Calculations on a Ni3Sn(0001) slab (space group P63/mmc, #194) (nonmagnetic calculation) with GGA-PBEsol yield a surface energy of 1.7 J/m2.
Calculations on the (101) surface of YAlSi (space group I41md) with r2SCAN+rVV10 yield a surface energy of 1.4 J/m2.
Calculations on Zn3Al2Te6 (space group C2, #5) with an optimally tuned hybrid with spin-orbit coupling yield a calculated band gap of 2.5 eV.
Calculations on In24Al7SbP32 (space group P-43m, #215) with HSEsol yield a volume of 24 Å³/atom.